First-principles data

HSE12s gives B27 TiSi a calculated E$_{g}$ of 0.00 eV. As measured, it has a band gap of 0 eV (metallic, no gap).
HISS predicts that cubic CaPd$_{3}$B (calcium palladium boride) (Pm-3m) has a calculated E$_{g}$ of 0.00 eV.
HSE12 predicts that LiBiOSe (P4/nmm) has a calculated E$_{g}$ of 2.24 eV.
HSE06+D3(BJ) predicts that AuBiO2 (P21/m) has a calculated E$_{g}$ of 1.79 eV.
HISS predicts that La6Co2Pt (P-31m) has a calculated E$_{g}$ of 0.00 eV.
hybrid DFT (HSE06) predicts that rhombohedral ordered K$_{0.5}$Li$_{0.5}$NbS$_{3}$ (R3) has a calculated E$_{g}$ of 1.87 eV.
SCAN gives Na4Li4HfTiO8 (P-1) a calculated E$_{g}$ of 3.25 eV.
LDA (VWN) gives Y2CoNi4Si3 (P-4m2) (+2% uniaxial strain along [100]) a calculated E$_{g}$ of 0.00 eV.